Simulation summary

Compound  Case  Theory  Remark  min. E_seg, E(most stable segregation site) − E(most stable site in bulk Cu) [eV]
N-doped Σ27 (115)[1-10] symmetric tilt grain boundary in fcc Cu  1.0 solute atoms per nm²  DFT (r2SCAN)  this method missed its lab check; may depend on the cell's size  -0.63